First-principles data

## β-Ga<sub>2</sub>O<sub>3</sub>, Mo<sub>Ga</sub> center, Ga site, CN = 6 (O), d<sub>avg</sub> = 2.00 Å, M = 0 μB (q = +3), 1 μB (q = +2), metastable at q = +3
HISS results
remark: such values missed their lab check
photon energy of vertical emission on electron capture at charge +3, if radiative: 2.68 eV
optical ionization energy (vertical) for electron detrapping from charge +2: 5.15 eV